Formula; Symmetry; System; Theory; Remark; Result
the reaction AlH2(acac)* → AlH2* + acac* on Pt(111); -; acac: acetylacetonate; harmonic transition-state theory on rev-vdW-DF2; "this method missed its lab check on barriers; the path may rise further; only an estimate, as no saddle converged; further bonds break past the saddle"; "log10 of the forward rate constant in s⁻¹ (200 °C) 11.7; log10 of the forward rate constant in s⁻¹ (300 °C) 11.8; log10 of the forward rate constant in s⁻¹ (400 °C) 11.9; log10 of the reaction probability per collision from the gas (300 °C) -4.2"
ordered In0.25Al0.75P; P-43m, #215; Ar interstitial, chemically ordered alloy; r2SCAN with HSE06 band edges; "the carriers may be the host's own; a lower state may be missing; the host's gap may be too narrow"; "transition level above valence band (+2/0) 0.76 eV; transition level below conduction band (+2/0) 1.64 eV"
an O vacancy near the interface of Al2SiO5 on GaN(0001); -; 3.3 Å into the amorphous Al2SiO5 from interface 1, the Ga face, (0001), of GaN against Al2SiO5, at a site bonded to 2 Al + 1 Si; DFT-HSE06; "one site in one model; one charge is only metastable; includes a wider rearrangement of the stack; not converged with the cell's size; a lower structure may be missing; this method missed its lab check"; "transition level above valence band of GaN (+2/+1) 4.44 eV; transition level below conduction band of GaN (+2/+1) -1.23 eV; transition level above valence band of amorphous Al2SiO5 (+2/+1) 5.28 eV; transition level below conduction band of amorphous Al2SiO5 (+2/+1) 0.44 eV"
clean AlN(10-10); -; ordered monolayer of the sulfonic acid C10H5F17O3S (R-SO3H → RSO3* + H*, R = 1H,1H,2H,2H-perfluorodecyl, H* on a surface anion), Γ = 2.16 molecules nm⁻², 1/cell; r2SCAN+rVV10 on rev-vdW-DF2 geometries; not checked against measurements; reaction energy per molecule (from the uncoated surface and the gas, negative if favourable) -6.05 eV
amorphous In-Ga oxide (In:Ga = 1:2); -; "O atom (bonded to 2 In and 2 Ga; 2.83 Å from the defect) at interstitial H (charge +1; as a hydroxyl; nearest metals In at 2.5 Å, In at 2.5 Å, In at 2.7 Å, Ga at 2.7 Å and Ga at 2.7 Å)"; DFT-r2SCAN; "such values missed their lab check; a learned potential made the glass"; "quadrupole coupling C_Q of ¹⁷O 3.01 MHz; field-gradient asymmetry η 0.37"
a-LaAlO3; -; one N2 molecule, at one supercell's bottleneck, with a closest N–O contact of 2.56 Å and its centre 1.44 Å from the nearest atom of the empty host; r2SCAN on r2SCAN+rVV10 geometries; "not checked against measurements; a learned potential made the glass; bonds of the glass change; what the saddle joins is unconfirmed; the barrier is only a lower bound for its path; a lower path may be missing; counted from a lower form of the glass; the top is approximate, as no saddle converged"; barrier to diffusion (highest point of the easiest path through the glass, relative to the lowest site) 2.41 eV
Ge-for-Nb substitution in amorphous NbN; -; mean value over the sites sampled; RPBE on r2SCAN geometries; "not checked against measurements; a learned potential made the glass"; substitution energy (against bulk Ge and bulk Nb) 2.72 eV
GaN(0001) with 0.75 ML Cl (relative to top-layer Ga); -; reaction Ga* + Cl* + NH3(g) → Ga(NH2)* + HCl(g) at a top Ga atom (originally bonded to 3 N and 2 Cl), A = 1.05 nm² per surface cell; RPBE//r2SCAN+rVV10; "not checked against measurements; the polar slab has an unscreened field"; reaction energy of the ligand's uptake 0.08 eV